Calculated properties

BiTeSe3 (P21/m) | r2SCAN meta-GGA | average DOS within approximately ±0.2 eV of the Fermi level: 0.341 states/eV per atom
Hf4TiMo (Amm2), at 2 GPa | optB88-vdW | average DOS within approximately ±0.2 eV of the Fermi level: 1.199 states/eV per atom
Ni3CuAl2 (P3m1) | DFT-LDA | average DOS within approximately ±0.2 eV of the Fermi level: 0.669 states/eV per atom | arithmetic mean of the Voigt and Reuss shear moduli: 64.52 GPa | Young's modulus (Voigt–Reuss–Hill average): 172.7 GPa | second-order elastic constant C11: 265.2 GPa | second-order elastic constant C12: 128.4 GPa | second-order elastic constant C13: 116.6 GPa
Ir3GaB (R-3m) | GGA-PBEsol | average DOS within approximately ±0.2 eV of the Fermi level: 0.754 states/eV per atom
ordered Lu2Sn0.5Si0.5S (I-4m2), on the lattice of Y4SnSiS2 | rev-vdW-DF2+U | average DOS within approximately ±0.2 eV of the Fermi level: 0.211 states/eV per atom
Rh3IrAl4 (P4/mmm), -2% biaxial strain in the (110) plane | GGA-PBEsol | average DOS within approximately ±0.2 eV of the Fermi level: 0.290 states/eV per atom | E_strain: 14.78 meV/atom | half-trace of the in-plane stress tensor (compression negative): -9.360 GPa
In2ZnSiO4 (C2/m) | WC | average DOS within approximately ±0.2 eV of the Fermi level: 0.034 states/eV per atom
Hf2PtGe (P2_1/m), +1% biaxial strain in the (001) plane | GGA-PBEsol | average DOS within approximately ±0.2 eV of the Fermi level: 0.654 states/eV per atom | E_strain: 2.388 meV/atom | half-trace of the in-plane stress tensor (compression negative): 1.934 GPa
Sr2PtNi3 (R-3m) | GGA-PBEsol | average DOS within approximately ±0.2 eV of the Fermi level: 0.847 states/eV per atom | arithmetic mean of the Voigt and Reuss shear moduli: 41.63 GPa | Young's modulus (Voigt–Reuss–Hill average): 109.8 GPa | second-order elastic constant C11: 153.6 GPa | second-order elastic constant C12: 70.79 GPa | second-order elastic constant C13: 73.06 GPa
WAl5 (R32), +1% biaxial strain in the (10-10) plane | r2SCAN+SOC | average DOS within approximately ±0.2 eV of the Fermi level: 0.257 states/eV per atom | E_strain: 2.885 meV/atom | half-trace of the in-plane stress tensor (compression negative): 3.042 GPa
LaTa2Ge2 (I4/mmm), +1.5% biaxial strain in the (100) plane, other dimensions held | GGA-PBEsol | average DOS within approximately ±0.2 eV of the Fermi level: 0.342 states/eV per atom | E_strain: 7.324 meV/atom | half-trace of the in-plane stress tensor (compression negative): 3.881 GPa
Mn5Fe2Co3 (P4/mmm) | OFR2 | average DOS within approximately ±0.2 eV of the Fermi level: 0.695 states/eV per atom | spin polarisation in the vicinity of the Fermi level: 82.38 % | largest on-site spin moment: 2.814 Bohr magnetons
LaPtAlO6 (P312), -3% biaxial strain in the (10-10) plane | WC | average DOS within approximately ±0.2 eV of the Fermi level: 0.855 states/eV per atom
B2 NiTi (Pm-3m) | r2SCAN meta-GGA | average DOS within approximately ±0.2 eV of the Fermi level: 1.266 states/eV per atom | average electron speed at the Fermi level: 3.588 10⁵ m/s
L12 TiPt3 (Pm-3m), -1% uniaxial strain along [001] | TPSS | average DOS within approximately ±0.2 eV of the Fermi level: 0.473 states/eV per atom | average electron speed at the Fermi level: 2.413 10⁵ m/s | E_strain: 1.117 meV/atom | uniaxial stress σ (positive in tension): -2.215 GPa
Co2PtGa3 (P4/mmm), on the lattice of Ru2PtGa3 | GGA-PBEsol | average DOS within approximately ±0.2 eV of the Fermi level: 0.493 states/eV per atom | spin polarisation in the vicinity of the Fermi level: 22.39 % | largest on-site spin moment: 0.648 Bohr magnetons
Mo3Co2NiSi3 (P3m1), +2% uniaxial strain along [1-100] | r2SCAN meta-GGA | average DOS within approximately ±0.2 eV of the Fermi level: 0.513 states/eV per atom | E_strain: 1.487 meV/atom | uniaxial stress σ (positive in tension): 1.910 GPa
1T-phase WSe2 | r2SCAN+D3(BJ) | average DOS within approximately ±0.2 eV of the Fermi level: 0.405 states/eV per atom | average electron speed at the Fermi level: 4.139 10⁵ m/s
Au2NiSn (P4/mmm) | GGA-PBEsol | average DOS within approximately ±0.2 eV of the Fermi level: 0.614 states/eV per atom
HfZr2Ag (P4/mmm), +2% biaxial strain in the (110) plane, other dimensions held | r2SCAN meta-GGA | average DOS within approximately ±0.2 eV of the Fermi level: 0.838 states/eV per atom | average electron speed at the Fermi level: 2.687 10⁵ m/s | E_strain: 11.79 meV/atom | half-trace of the in-plane stress tensor (compression negative): 4.293 GPa
Mn8Sn (I4/mmm), +1% uniaxial strain along [001] | OFR2 | average DOS within approximately ±0.2 eV of the Fermi level: 1.110 states/eV per atom
Al5N3PAs (R3m), at 10 GPa | GGA-PBEsol | average DOS within approximately ±0.2 eV of the Fermi level: 0.178 states/eV per atom
CaRh2O6 (P-31m), on the lattice of SrRh2O6 | r2SCAN meta-GGA (remark: doubtful: the average over energy may be far from the value at the Fermi level itself, and can even change the other way) | average DOS within approximately ±0.2 eV of the Fermi level: 0.515 states/eV per atom
HfZrAg (I4mm) | HSE06 hybrid DFT | average DOS within approximately ±0.2 eV of the Fermi level: 0.330 states/eV per atom | average electron speed at the Fermi level: 5.465 10⁵ m/s
Fe4Co3 (I4/mmm) | mBEEF | average DOS within approximately ±0.2 eV of the Fermi level: 0.481 states/eV per atom | spin polarisation in the vicinity of the Fermi level: -44.83 % | largest on-site spin moment: 2.927 Bohr magnetons
ZrPd (P4/nmm) | SCAN | average DOS within approximately ±0.2 eV of the Fermi level: 0.826 states/eV per atom | average electron speed at the Fermi level: 2.933 10⁵ m/s
Pd3AuZn (C2/c) | GGA-PBEsol | average DOS within approximately ±0.2 eV of the Fermi level: 0.468 states/eV per atom
CoCu3Pt4 (P4/mmm), on the lattice of CoCu3Al4 | r2SCAN meta-GGA | average DOS within approximately ±0.2 eV of the Fermi level: 0.612 states/eV per atom | spin polarisation in the vicinity of the Fermi level: -38.13 % | largest on-site spin moment: 2.219 Bohr magnetons
NbS2 (P42/mnm) | GGA-PBEsol | average DOS within approximately ±0.2 eV of the Fermi level: 0.500 states/eV per atom
Zr2Al3 (Fdd2), -3% biaxial strain in the (001) plane, other dimensions held | r2SCAN meta-GGA | average DOS within approximately ±0.2 eV of the Fermi level: 0.489 states/eV per atom | E_strain: 31.89 meV/atom | half-trace of the in-plane stress tensor (compression negative): -9.819 GPa
LaAu2Cu2 (I4/mmm) | GGA-PBEsol | average DOS within approximately ±0.2 eV of the Fermi level: 0.428 states/eV per atom | arithmetic mean of the Voigt and Reuss shear moduli: 11.58 GPa | Young's modulus (Voigt–Reuss–Hill average): 33.54 GPa | second-order elastic constant C11: 119.9 GPa | second-order elastic constant C12: 89.19 GPa | second-order elastic constant C13: 105.4 GPa
anti-CdI2-type Ti2O (P-3m1) | r2SCAN+rVV10 | average DOS within approximately ±0.2 eV of the Fermi level: 0.323 states/eV per atom | average electron speed at the Fermi level: 4.218 10⁵ m/s